Simulation summary

Formula & Space group & Functional & Volume [Å³ per atom] \\
\hline
triclinic NiIn$_5$Nb$_6$O$_{24}$ & P$\bar{1}$ & r2SCAN meta-GGA & 12 \\